Computed values

HISS predicts that hexagonal Mo2VWS8 (space group P-6m2, hexagonal) has a net magnetic moment μ of 0.08 μ_B/atom. GGA-PBEsol predicts that Nb8Cr (space group I4/mmm) has a lowest zone-center optical phonon frequency (negative if imaginary) of 107.9 1/cm. SevenNet-0 (machine-learned potential) predicts that rhombohedral ordered In0.25Ga0.75N (space group R3m, rhombohedral) (under +0.75% shear between [1-100] and [11-20]) has a strain energy per atom of 0.181 meV/atom and a shear component of the stress tensor of 0.604 GPa. SevenNet-l3i5 (machine-learned potential) gives rhombohedral CrRbS2 (space group R3m, rhombohedral) (under biaxial strain of +2% in the (10-10) plane, other dimensions fixed) (remark: without LO-TO splitting) a top zone-centre optical mode of 285 1/cm. AM05 predicts that In3PSb2 (space group Pmm2) has a calculated band gap Eg of 0.00 eV. LDA predicts that tetragonal ZnY2GeN4 (space group I-4, tetragonal) has a lowest zone-center optical phonon frequency (negative if imaginary) of 150.8 1/cm. HSE12s predicts that cubic GaCuIrMg (space group F-43m, cubic) has a bulk modulus K of 143 GPa. GGA-PBEsol gives orthorhombic ordered V3Mo1.5W0.5 (space group Amm2, orthorhombic) a bulk modulus K of 234 GPa. r²SCAN predicts that rhombohedral TaHf2N2 (space group R-3m, rhombohedral) has a D_calc of 14.04 g/cm³, an average nearest-neighbor distance of 2.229 Å, a unit cell dimension a of 3.183 Å, a c-axis length of 22.88 Å and an average distance from the Ta site to its 6 nearest neighbors of 2.209 Å. r²SCAN gives monoclinic PbSnRh10 (space group C2/m, monoclinic) a density of states within about 0.4 eV of the Fermi energy of 1.182 states/eV per atom. HSE06 predicts that trigonal ordered Rb0.5K2.5P (space group P3m1, trigonal) has a lowest zone-center optical phonon frequency (negative if imaginary) of 51.17 1/cm. N12 gives B4PBiSb2 (space group R3m) a C33 of 264.6 GPa, a C44 of 79.86 GPa, a VRH Poisson's ratio of 0.176, a longitudinal wave speed cL in a polycrystal of 5.867 km s⁻¹, a polycrystalline transverse sound velocity of 3.678 km s⁻¹ and a θD from the mean sound velocity of 472.0 K. MACE-MPA-0 (machine-learned potential) predicts that triclinic ordered NaCd0.5Zn1.5Al0.5Ga0.5Se4 (space group P1, triclinic) (remark: without LO-TO splitting) has a top zone-centre optical mode of 347 1/cm. r²SCAN predicts that rhombohedral Hg6MgTe7 (space group R3m, rhombohedral) (-0.8% axial strain in the [0001] direction) (remark: without LO-TO splitting) has a top zone-centre optical mode of 257 1/cm. r²SCAN+rVV10 gives hexagonal PtPdTi (space group P63/mmc, hexagonal) (remark: doubtful: it includes the strain energy of another functional's geometry) an E_f of -0.82 eV per atom. r²SCAN gives hexagonal GaMo2TiC2 (space group P63/mmc, hexagonal) a density of states within about 0.4 eV of the Fermi energy of 0.420 states/eV per atom. GGA-PBEsol gives CoAsS (space group P213) (on the lattice of RhAsS) a calculated band gap Eg of 0.68 eV. Measurements on unstrained CoAsS (cobaltite, Pca21) find a band gap of 0.6 eV (298 K). HSE06 gives TiAl3-type Pd3In (space group I4/mmm) (+2.25% uniaxial strain along [110]) a V/N of 16.1 Å³ per atom. MACE-MPA-0 (machine-learned potential) gives rhombohedral Al2Ga5SbAs6 (space group R3m, rhombohedral) (+1% axial strain in the [11-20] direction) a strain energy per atom of 0.614 meV/atom and an applied uniaxial stress (σ > 0 for tension) of 0.806 GPa. GGA-PBEsol gives orthorhombic GaAl2LaN4 (space group Pmm2, orthorhombic) (remark: without LO-TO splitting) a top zone-centre optical mode of 703 1/cm. GGA-PBEsol gives orthorhombic InAuNiPd (space group Pmmm, orthorhombic) a density of states within about 0.2 eV of the Fermi energy of 0.274 states/eV per atom, a Voigt–Reuss–Hill shear modulus of 64.11 GPa, a Hill-averaged Young's modulus of 170.7 GPa, a VRH Poisson's ratio of 0.331, a longitudinal wave speed cL in a polycrystal of 4.423 km s⁻¹ and a polycrystalline transverse sound velocity of 2.223 km s⁻¹. PET-OMAD-S+D3(BJ) (machine-learned potential) gives YSc2In2N5 (space group Cm) a V/N of 12.1 Å³ per atom. SCAN+rVV10 gives trigonal ordered Hf0.8Zr0.2S1.8Te0.2 (space group P3m1, trigonal) (remark: doubtful: it includes the strain energy of another functional's geometry) an E_f of -1.73 eV per atom. GGA-PBEsol predicts that rhombohedral Ga2InB2P5 (space group R3m, rhombohedral) has a Voigt–Reuss–Hill shear modulus of 54.55 GPa, a Hill-averaged Young's modulus of 137.2 GPa, a C11 of 152.9 GPa, a C12 of 54.66 GPa, a C13 of 52.31 GPa and a C33 of 240.7 GPa.